r2SCAN+rVV10 predicts that the 180° polarization domain wall on (31-40) in wurtzite-structure CuBr (an IDB* with a kink every 3½ cells, whose step moves those kinks, at +3% biaxial strain across the polar axis) has an average copper bond length within a domain of 2.458 Å, an average copper bond length at the domain wall of 2.470 Å and a mean bond length lav of Cu at the top of the barrier to domain-wall motion of 2.466 Å.
r2SCAN+rVV10 predicts that the 180° polarization domain wall on (31-40) in wurtzite-structure CuI (an IDB* with a kink every 3½ cells, whose step moves those kinks) has an average copper bond length within a domain of 2.589 Å, an average copper bond length at the domain wall of 2.612 Å and a mean bond length lav of Cu at the top of the barrier to domain-wall motion of 2.607 Å.